Cu2ClBr in Pmc21, (010) surface, 13.2 Å film
functional: DFT (PBEsol)
mean nearest-neighbour distance: 2.306 Å
distance between the top and bottom atomic planes of the slab: 11.39 Å
shortest interatomic contact: 2.247 Å

ReSTe(001) in F4̄3m, thickness t = 10.0 Å
functional: DFT (PBEsol)
mean nearest-neighbour distance: 2.450 Å
distance between the top and bottom atomic planes of the slab: 8.095 Å
shortest interatomic contact: 2.269 Å

FeNiTe₂(112̄0) in P3̄m1, thickness t = 3.9 Å
functional: DFT (PBEsol)
remark: doubtful
mean nearest-neighbour distance: 2.476 Å
distance between the top and bottom atomic planes of the slab: 2.562 Å
shortest interatomic contact: 2.467 Å

ScInN₂(010) in Pmmn, thickness t = 6.9 Å
functional: DFT (r2SCAN)
mean nearest-neighbour distance: 2.252 Å
distance between the top and bottom atomic planes of the slab: 4.623 Å
shortest interatomic contact: 2.205 Å

AuCuSn₈(010) in C222, thickness t = 18.3 Å
functional: DFT (PBE)
mean nearest-neighbour distance: 2.796 Å
distance between the top and bottom atomic planes of the slab: 14.52 Å
shortest interatomic contact: 2.727 Å

Pb3ICl5, sheet
functional: DFT (PBEsol)
mean nearest-neighbour distance: 2.923 Å
height difference Δz between the highest and lowest atoms: 3.446 Å
unit-cell edge length a: 7.503 Å
mean interatomic distance between iodine and its 3 nearest neighbouring atoms: 3.216 Å
mean interatomic distance between chlorine and its 3 nearest neighbouring atoms: 2.894 Å

Co₂NiCu(100) in I4/mmm, thickness t = 6.9 Å
functional: DFT (PBEsol)
mean nearest-neighbour distance: 2.383 Å
distance between the top and bottom atomic planes of the slab: 5.297 Å
shortest interatomic contact: 2.337 Å

NbSnS4 in P2/m, sheet, 1 layer
functional: PBE+D3(BJ)
mean nearest-neighbour distance: 2.500 Å
height difference Δz between the highest and lowest atoms: 2.916 Å
unit-cell edge length a: 3.505 Å
b: 6.441 Å

ilmenite-type LiNbO3 in R-3, (10-11) surface, 4.3 Å film
functional: DFT (PBE)
mean nearest-neighbour distance: 1.864 Å
distance between the top and bottom atomic planes of the slab: 3.582 Å
shortest interatomic contact: 1.777 Å

WGeSi(100) in P4/nmm, thickness t = 9.8 Å
functional: DFT (PBEsol)
mean nearest-neighbour distance: 2.578 Å
distance between the top and bottom atomic planes of the slab: 8.452 Å
shortest interatomic contact: 2.495 Å

InGaSe₂(110) in P4/mmm, thickness t = 8.5 Å
functional: DFT (PBEsol)
mean nearest-neighbour distance: 2.786 Å
distance between the top and bottom atomic planes of the slab: 5.901 Å
shortest interatomic contact: 2.713 Å

orthorhombic NiGe(100) in Pnma, thickness t = 10.6 Å
functional: DFT (PBEsol)
mean nearest-neighbour distance: 2.341 Å
distance between the top and bottom atomic planes of the slab: 9.869 Å
shortest interatomic contact: 2.304 Å

NiFe in P4mm, (110) surface, 7.1 Å film
functional: DFT (PBE)
mean nearest-neighbour distance: 2.460 Å
distance between the top and bottom atomic planes of the slab: 5.329 Å
shortest interatomic contact: 2.443 Å

ε-Hf₃N₂(112̄0), thickness t = 6.4 Å
functional: DFT (r2SCAN)
mean nearest-neighbour distance: 2.135 Å
distance between the top and bottom atomic planes of the slab: 4.765 Å
shortest interatomic contact: 2.040 Å

ZrPtSi₂(100) in Pmn2₁, thickness t = 6.1 Å
functional: DFT (PBEsol)
mean nearest-neighbour distance: 2.534 Å
distance between the top and bottom atomic planes of the slab: 4.316 Å
shortest interatomic contact: 2.439 Å

FeGa₃(001) in P4₂/mnm, thickness t = 9.7 Å
functional: DFT (PBEsol)
mean nearest-neighbour distance: 2.390 Å
distance between the top and bottom atomic planes of the slab: 9.604 Å
shortest interatomic contact: 2.309 Å

hexagonal WSi2 in P6422, (0001) surface, 11.1 Å film
functional: DFT (PBE)
mean nearest-neighbour distance: 2.506 Å
distance between the top and bottom atomic planes of the slab: 8.995 Å
shortest interatomic contact: 2.441 Å

Ru₄CoNiAl₆(010) in Cmmm, thickness t = 6.2 Å
functional: DFT (PBEsol)
mean nearest-neighbour distance: 2.507 Å
distance between the top and bottom atomic planes of the slab: 4.086 Å
shortest interatomic contact: 2.482 Å

NbW₄(0001) in R3̄m, thickness t = 13.9 Å
functional: DFT (PBE)
mean nearest-neighbour distance: 2.670 Å
distance between the top and bottom atomic planes of the slab: 12.39 Å
shortest interatomic contact: 2.517 Å

TaInS2 in P-6m2, (11-20) surface, 8.3 Å film
functional: DFT (PBE)
mean nearest-neighbour distance: 2.550 Å
distance between the top and bottom atomic planes of the slab: 6.922 Å
shortest interatomic contact: 2.329 Å

CdGeN₂(112̄0) in R3m, thickness t = 6.7 Å
functional: DFT (PBE)
mean nearest-neighbour distance: 1.914 Å
distance between the top and bottom atomic planes of the slab: 5.853 Å
shortest interatomic contact: 1.766 Å

ilmenite-type ZnGeO₃(112̄0), thickness t = 10.0 Å
functional: DFT (PBEsol)
remark: doubtful: the cells may differ in a second way, such as a distortion that only some of them made, so their differences needn't come from the stated change
mean nearest-neighbour distance: 1.869 Å
distance between the top and bottom atomic planes of the slab: 9.630 Å
shortest interatomic contact: 1.746 Å

MgZnTe2 in R3m, (11-20) surface, 6.6 Å film
functional: DFT (PBEsol)
mean nearest-neighbour distance: 2.635 Å
distance between the top and bottom atomic planes of the slab: 4.908 Å
shortest interatomic contact: 2.572 Å

In₃P₂Sb(112̄0) in P3m1, thickness t = 8.7 Å
functional: DFT (PBE)
mean nearest-neighbour distance: 2.609 Å
distance between the top and bottom atomic planes of the slab: 7.800 Å
shortest interatomic contact: 2.542 Å

MgIn₂TiN₄(112̄0) in P6̄m2, thickness t = 3.5 Å
functional: DFT (PBEsol)
mean nearest-neighbour distance: 1.974 Å
distance between the top and bottom atomic planes of the slab: 2.484 Å
shortest interatomic contact: 1.782 Å

CsFe₂SiAs(100) in I4mm, thickness t = 3.7 Å
functional: DFT (PBEsol)
mean nearest-neighbour distance: 2.521 Å
distance between the top and bottom atomic planes of the slab: 3.243 Å
shortest interatomic contact: 2.218 Å

TiVMnFe(110) in P4mm, thickness t = 8.1 Å
functional: DFT (PBEsol)
remark: doubtful
mean nearest-neighbour distance: 2.377 Å
distance between the top and bottom atomic planes of the slab: 6.337 Å
shortest interatomic contact: 2.313 Å

Cu3Au-type PdAu₃(111), thickness t = 9.5 Å
functional: DFT (PBE)
mean nearest-neighbour distance: 2.868 Å
distance between the top and bottom atomic planes of the slab: 7.120 Å
shortest interatomic contact: 2.853 Å

fcc Al(001), thickness t = 4.0 Å
functional: DFT (LDA)
mean nearest-neighbour distance: 2.817 Å
distance between the top and bottom atomic planes of the slab: 2.062 Å
shortest interatomic contact: 2.817 Å

B1 ZrN(001), thickness t = 13.8 Å
functional: DFT (PBE)
mean nearest-neighbour distance: 2.238 Å
distance between the top and bottom atomic planes of the slab: 11.57 Å
shortest interatomic contact: 2.139 Å

CuPt-ordered GaAlAs₂(112̄0), thickness t = 4.0 Å
functional: DFT (PBEsol)
mean nearest-neighbour distance: 2.405 Å
distance between the top and bottom atomic planes of the slab: 2.513 Å
shortest interatomic contact: 2.404 Å

chalcopyrite AgGaSe₂(110), thickness t = 8.4 Å
functional: DFT (r2SCAN)
mean nearest-neighbour distance: 2.426 Å
distance between the top and bottom atomic planes of the slab: 7.499 Å
shortest interatomic contact: 2.299 Å